Compound; Symmetry; System; Functional; Remark; Result
rhombohedral CaMgTe2; R-3m; -; PBEsol; -; K_0 45 GPa
CsH2I; Pmmn; -; r2SCAN+D3(BJ); doubtful; reciprocal of the direction-averaged inverse hole effective mass 1.735 m0
monoclinic In6AsPS4; C2/m; -; SOGGA11; -; density of states N(E) averaged over approximately E_F ± 0.4 eV 0.283 states/eV per atom
rhombohedral NaTaN2; R-3m; -; PBEsol; without LO-TO splitting; ω_max(Γ) 664 cm-1
monoclinic FeAlO4; P2_1/c; -; r2SCAN; not the ground state; formation enthalpy -2.02 eV atom⁻¹
rhombohedral Li5HF4; R-3m; ε_biax = +1% in the (0001) plane; r2SCAN; -; "E(ε) − E(0) 0.827 meV atom⁻¹; mean in-plane stress σ_∥ (positive = tensile) 1.628 GPa"
monoclinic WMoSiGe3; Cm; -0.5% strain applied along the [100] axis; SCAN; -; density of states N(E) averaged over approximately E_F ± 0.2 eV 0.124 states/eV per atom
tetragonal ZrMnPt; P4/nmm; -; HSE06; not the ground state; "single-crystal elastic constant C13 97.73 GPa; single-crystal elastic constant C33 153.2 GPa; single-crystal elastic constant C44 67.56 GPa; maximum site-projected spin moment 4.480 μ_B; Poisson's ratio (Hill) 0.312; isotropic aggregate V_P 4.405 km s⁻¹"
hexagonal La2GaAl2Ge; P-6m2; -; PBEsol; -; "density of states N(E) averaged over approximately E_F ± 0.2 eV 0.442 states/eV per atom; Hill shear modulus 55.69 GPa; Young's modulus (Voigt–Reuss–Hill average) 133.7 GPa; single-crystal elastic constant C11 162.7 GPa; single-crystal elastic constant C12 46.77 GPa; single-crystal elastic constant C13 42.61 GPa"
monoclinic K2N2Cl; C2/m; -; HSE12s; -; density of states N(E) averaged over approximately E_F ± 0.4 eV 0.353 states/eV per atom
orthorhombic Ni4GaAlSn2; Pmmm; -; PBEsol; -; Debye temperature from elastic constants 307.5 K
tetragonal Hf2GaSb3; P-4m2; -; r2SCAN+SOC; -; density of states N(E) averaged over approximately E_F ± 0.2 eV 0.365 states/eV per atom